Simulation summary

Ta [Im$\bar{3}$m, #229], H atoms randomly occupying interstitial sites, 6.0 per 100 lattice sites
functional: DFT (PBEsol)
density: 17.0 g/cm³
volumetric strain with respect to the ideal crystal with an equal number of sites (error bar of at least 0.5 percentage points): 1.0 %

HfO2 [Pca21], interstitial H, in the lowest form on its migration path
functional: DFT (r2SCAN)
remark: not checked against measurements
lowest eigenvalue of the elastic dipole tensor in charge state -1, with the Fermi level at the VBM (positive for lattice expansion): -0.7 eV
intermediate principal value of the elastic dipole tensor (positive = expansive) for charge state -1, Fermi level at the VBM: 6.7 eV
highest elastic dipole principal value for the defect with charge -1, Fermi level at the top of the valence band (expansion positive): 9.2 eV

the aqueous cleavage of the B-N bond of B(NH2)(OH)-NHB(NH2)2 (a cluster model of boron nitride) by HF2⁻, 3 further explicit waters, etchant at 1 mol/L, associative path
functional: ωB97M-V/SMD//B3LYP-D4
remark: this method missed its lab check; in ωB97M-V/SMD it lies below a neighboring minimum, so is no barrier from that side
free energy of the H-transfer transition state TS3 relative to the isolated reactants at 25 °C: 38.6 kJ/mol

zinc-blende BP [F$\bar{4}$3m, #216], W$_\text{B}$ defect
functional: r2SCAN with HSE06 band edges
remark: such peaks were too low in GaN
peak photon energy emitted if electron capture by the +1 charge state is radiative: 0.98 eV